formula, symmetry, method, remark, excess enthalpy over a mechanical mixture of Pm3̄m FeAl and Pm3̄m FeGe [meV atom⁻¹]
Fe₄Al₃Ge, "Im3̄m, #229", DFT-HSE06, doubtful: the reference from which the result counts may be unsound, -200.4